Calculations on an H atom (neighbours Zn at 1.62 Å (which has 3 O), Zn at 1.65 Å (2 O); nearest O at 2.71 and 2.84 Å) at an O vacancy holding two H (charge 0; as two H on metals; the missing O was bonded to 3 Zn; nearest metals Zn at 1.6 Å, Zn at 2.1 Å, Zn at 2.3 Å, Zn at 3.1 Å and In at 3.7 Å) in amorphous InGaZnO$_4$ generated with a cooling rate of 270 K/ps with r2SCAN (remark: such values missed their lab check, which had only other elements; a learned potential made the glass) yield a quadrupole coupling C_Q of ²H of 0.071 MHz and a field-gradient asymmetry η of 0.47.